1. Cu2ZrP2 [P-3m1], +4.5% uniaxial strain along [0001], other dimensions held: MS-PBEl density of states within about 0.2 eV of the Fermi energy 0.154 states/eV per atom, E_strained − E_unstrained 17.94 meV atom⁻¹, uniaxial stress (tension positive) 9.407 GPa
2. BaPtAs [P-6m2, #187]: DFT (PBEsol) density of states within about 0.2 eV of the Fermi energy 0.723 states/eV per atom, mean Fermi velocity ⟨vF⟩ 4.068 10⁵ m/s
3. TiNbPtAl₅ [Pmm2, #25]: HSE06 hybrid DFT density of states within about 0.2 eV of the Fermi energy 0.357 states/eV per atom
4. HfSb2 [P4/nmm], +2.25% shear strain between [110] and [001]: r2SCAN+rVV10+SOC density of states within about 0.2 eV of the Fermi energy 0.333 states/eV per atom, E_strained − E_unstrained 1.086 meV atom⁻¹, tangential stress 0.635 GPa
5. FeNi2HgN [P4/mmm]: DFT-LDA density of states within about 0.2 eV of the Fermi energy 0.899 states/eV per atom, electron spin polarization in an energy window around EF -37.26 %, largest single-site spin moment (m_max) 1.960 μB
6. Sc₂HfIr₂ [P-3m1, #164]: DFT (PBEsol) density of states within about 0.2 eV of the Fermi energy 0.585 states/eV per atom
7. NbCo2 [Immm]: DFT-LDA density of states within about 0.2 eV of the Fermi energy 1.424 states/eV per atom, mean Fermi velocity ⟨vF⟩ 2.298 10⁵ m/s, electron spin polarization in an energy window around EF -36.61 %, largest single-site spin moment (m_max) 0.662 μB
8. RePd₂PtO₆ [Cmmm, #65]: DFT-LDA density of states within about 0.2 eV of the Fermi energy 0.607 states/eV per atom
9. Sr2PdAg [R3m]: r2SCAN+D3(BJ) density of states within about 0.2 eV of the Fermi energy 0.609 states/eV per atom, mean Fermi velocity ⟨vF⟩ 5.064 10⁵ m/s
10. TaWSi2As2 [P4mm]: HISS density of states within about 0.2 eV of the Fermi energy 0.158 states/eV per atom
11. Ru₄PdSi₅ [P4/mmm, #123]: r2SCAN meta-GGA density of states within about 0.2 eV of the Fermi energy 0.181 states/eV per atom
12. Co₂Al₂Si [P-3m1, #164], ε_[0001] = +1%, uniaxial: r2SCAN+rVV10 density of states within about 0.2 eV of the Fermi energy 0.586 states/eV per atom, E_strained − E_unstrained 1.081 meV atom⁻¹, uniaxial stress (tension positive) 2.789 GPa